Calculated properties

Q: What does hybrid DFT (HSE06) give for Si on Hf's site next to interstitial O in HfO2 (Pca21) (charge -1, spin 1/2, about C1 symmetry, nucleus: O with 1 Si at 1.76 Å, 1 O at 1.98 Å and 2 Hf at 2.13 to 2.26 Å, part of the defect and with the most spin) (remark: this charge is never the stable one; the electron may be partly the host's own; the sign means little, as η is near 1)?
A: The ¹⁷O nuclear quadrupole coupling e²Qq/h is -5.67 MHz and the η is 0.93.

Q: What does DFT (r2SCAN) give for (Y, Mo)-codoped t-Hf0.5Zr0.5O2 (P42/nmc) with dopants on 12.5% and 6.25% of cation sites, respectively (zero external stress, random alloy modelled by one Hf13Zr13Y4Mo2O64 SQS) (remark: the same calculation in r2SCAN+rVV10 missed its lab check; the tetragonal cell is distorted, and is tetragonal only on average)?
A: The mean static dielectric constant at fixed strain is 35.1, the smallest eigenvalue of the static εr tensor at zero strain change is 23.2, the intermediate principal low-frequency dielectric constant at constant strain, ionic plus electronic is 39.0 and the largest principal static dielectric constant at fixed strain is 42.9.